Computed values

Q: What does DFT (PBEsol) give for the (001) face of ordered Zr0.6Ti0.4N [I4/mmm] (11.1 Å thin film) (remark: doubtful)?
A: The density of states within about 0.2 eV of the Fermi level is 0.440 states/eV per atom.